First-principles data

At the an optimally tuned hybrid (PBE-based) level, SrBi2Nb2O9 (Cmc21) shows a tuned amount of Fock exchange in the short range of 23.3 % and a spread of the WF selected for tuning of 1.30 Å².
According to an optimally tuned hybrid (PBE-based), monoclinic fergusonite lutetium niobate has a tuned amount of Fock exchange in the short range of 24.1 % and a spread of the WF selected for tuning of 1.09 Å².